First-principles data

Ga6AlAsSb6 (R3m, #160), (0001)-plane biaxial strain: +2%, cell clamped out of plane / r²SCAN / near-Fermi-level density of states (DOS, window half-width ≈ 0.4 eV) 0.054 states/eV per atom / elastic strain energy 8.934 meV atom⁻¹ / average in-plane normal stress (+ tensile, − compressive) 2.516 GPa
TiWRu3Al3 (Pmm2, #25) / OFR2 / enthalpy of formation -0.3 eV per atom
C6H22F4N2Sn (P-1) / HSE06+D3(BJ) / calculated bandgap 6.5 eV
Li4Sr4Bi3Sb (I4mm, #107), +1.5% [100] uniaxial strain / PET-OMAD-S (machine-learned potential) / elastic strain energy 1.125 meV atom⁻¹ / σ (uniaxial, tension positive) 0.827 GPa
chromium(III) oxide chloride, 2D form, -0.5% in-plane uniaxial strain perpendicular to the shortest lattice vector / PBEsol / EA 4.9 eV
Nb3Ru5Ni4 (Pmmm) / MACE-MPA-0 (machine-learned potential) / K_0 248 GPa
KBrCl6 (C2/m, #12), +3% shear deformation between [100] and [010] / PBEsol (remark: doubtful: it relaxed to a cell whose proportions differ from the given one's by over 8%) / elastic strain energy 0.274 meV atom⁻¹ / shear stress σ_s 0.101 GPa
ScPd6Sb (P4/mmm, #123) / SevenNet-l3i5 (machine-learned potential) / K_0 156 GPa
TaVCo6 (Pmm2, #25) / PBEsol (remark: without LO-TO splitting) / highest phonon wavenumber at q = 0 (without LO–TO splitting) 290 cm-1
W3Se4 (P6_3/m, #176), constrained to the Nb3Se4 lattice / r2SCAN+SOC (remark: doubtful: the average over energy may be far from the value at the Fermi level itself, and can even change the other way) / near-Fermi-level density of states (DOS, window half-width ≈ 0.4 eV) 0.597 states/eV per atom
Al2BNP2 (Cm, #8) / SevenNet-l3i5 (machine-learned potential) / enthalpy of formation -0.6 eV per atom
Ti3Ni4Ge4 (Immm, #71), +1% equibiaxial strain in (001) / vdW-DF3-opt1 / near-Fermi-level density of states (DOS, window half-width ≈ 0.4 eV) 0.611 states/eV per atom / elastic strain energy 2.418 meV atom⁻¹ / average in-plane normal stress (+ tensile, − compressive) 3.128 GPa